Simulation summary

[HSE06] Pb4Cd2TeSSe4 (space group C2), +0.8% biaxial strain in the (100) plane: computed band gap = 0.85 eV
[PET-OMAD-S+D3(BJ) (machine-learned potential)] C₁₄H₁₆Ag₂N₆O₈ (space group P1̄), at 4 GPa: min. optical phonon freq. at Γ (imag. as negative) = 52.47 cm^-1
[PET-MAD-S 1.6 (machine-learned potential)] Zn₂In₂GaGe (space group P1), -1.6% biaxial strain in the (001) plane (remark: doubtful): cell volume per atom = 19.8 A^3/atom
[PBEsol] La3TiAl2O9 (space group P-3m1): cell volume per atom = 11.1 A^3/atom
[HSE06] MgAg₂MnO₄ (space group P2/m), -2.25% biaxial strain in the (001) plane, other dimensions held: computed band gap = 1.53 eV
[PBEsol] Fe₃As₂O₈ (space group P1̄): magnetic moment = 0.92 μB/atom
[PBEsol+U] Rb₂MnF₄ (space group Fmmm): max. atomic spin moment m_s = 4.421 μ_B
[HISS] Ag₇Al (space group P1̄): DOS within ~0.2 eV of E_F = 0.214 states/eV per atom
[PBEsol+DMFT] Mn₃Co₂PtNi₂ (space group Fmm2), -2.4% biaxial strain in the (001) plane: computed band gap = 0.00 eV
[PBEsol] BiCuO₂ (space group R3̄m) (remark: without LO-TO splitting): ω_max(Γ) = 622 cm^-1
[PBEsol] Co4NiCu3 (space group R-3m), at 5 GPa: magnetic moment = 0.85 μB/atom
[EAM (force field)] Ni₇Al (space group I4/mmm): Voigt–Reuss–Hill shear modulus = 64.66 GPa, Hill-averaged Young's modulus = 169.3 GPa, second-order elastic constant C11 = 203.4 GPa, second-order elastic constant C12 = 123.6 GPa, second-order elastic constant C13 = 123.1 GPa, second-order elastic constant C33 = 188.2 GPa
[PBEsol] MgSiO₃ ilmenite, -3% uniaxial strain along [1-100]: E_strained − E_unstrained = 9.728 meV atom⁻¹, uniaxial tensile stress (negative in compression) = -11.55 GPa
[optB88-vdW] Hf₃ScBi₂As₂ (space group P3m1): ΔE_f = -0.75 eV/atom
[TM] Zr₂HgAl (space group P4/mmm): computed band gap = 0.00 eV
[PBEsol] Na₂Hg₂CaBi₂ (space group R3̄m): DOS within ~0.2 eV of E_F = 0.344 states/eV per atom